Computed values

Formula, Space group, Theory, Result
C16H13IN2S, #2, r2SCAN+rVV10, electric field gradient (EFG) Vzz at sulfur nuclei 18.9 ×10²¹ V/m²; sulfur electric field gradient (EFG) asymmetry parameter 0.96; S NQCC (absolute value) 31.7 MHz; max. NQR freq. (S) 18.1 MHz; electric field gradient (EFG) Vzz at iodine nuclei -2.05 ×10²¹ V/m²; iodine electric field gradient (EFG) asymmetry parameter 0.52
HfIrPdZn, #119, DFT (r2SCAN), average Bader volume per Hf atom 12.1 Å³; average Bader volume per Ir atom 21.1 Å³; average Bader volume per Pd atom 17.3 Å³; average Bader volume per Zn atom 11.9 Å³
Sc4PtGe3, Pmm2, DFT (r2SCAN), optical reflectivity R at 450 nm 42 %; optical reflectivity R at 550 nm 47 %; optical reflectivity R at 633 nm 52 %; optical reflectivity R at 650 nm 53 %
VFeIrAl, F-43m, DFT (r2SCAN), interband part of Im ε(ω) at a photon energy of 0.5 eV 52; interband part of Im ε(ω) at a photon energy of 0.75 eV 36; interband part of Im ε(ω) at a photon energy of 1 eV 43; interband part of Im ε(ω) at a photon energy of 1.25 eV 35; interband part of Im ε(ω) at a photon energy of 1.5 eV 27; interband part of Im ε(ω) at a photon energy of 2 eV 27
Ba3MgAg, Cmcm, DFT (r2SCAN), formation energy -0.07 eV atom⁻¹
AlBaPt2Sc, #119, DFT (r2SCAN), Al 3p orbital occupancy per atom 2.3; band center ε_3p − EF of occupied Al states -3.17 eV
In8Se, #139, DFT (r2SCAN), formation energy -0.05 eV atom⁻¹
GeS, P4/nmm, r2SCAN+rVV10, Ge 4s orbital occupancy per atom 1.9; Ge 4s-band center vs. VBM (occupied states) -7.02 eV; Ge 4p orbital occupancy per atom 1.8; S 3p orbital occupancy per atom 4.5; S 3p-band center vs. VBM (occupied states) -3.85 eV